DFT results

Q: What does rev-vdW-DF2 give for BNB* on Ir(211)?
A: The minimum adsorbate–surface B–Ir distance is 2.06 angstrom, the minimum adsorbate–surface N–Ir distance is 2.31 angstrom and the maximum B-N bond length within the adsorbate is 1.43 angstrom.